Calculated properties

formula & space group & system & method & result \\
\hline
monoclinic C6H8O5 & P2/c & 1 GPa & r2SCAN+D3(BJ) & calculated E_g (direct) 3.320 eV \\
rhombohedral C5N4 & R3c & +3% biaxial strain in (11-20), no Poisson relaxation & HSE12 & calculated E_g (direct) 8.223 eV; median ħω of optical transitions 10.81 eV \\
trigonal PbGeSeO6 & P312 & under uniaxial strain of +1.5% in the [0001] direction & N12 & calculated E_g (direct) 2.362 eV \\
trigonal Hg2Zn4SeTe5 & P3m1 & - & DFT-HSE06 & calculated E_g (direct) 0.586 eV; hole eff. mass (directional harmonic avg.) 0.183 mₑ \\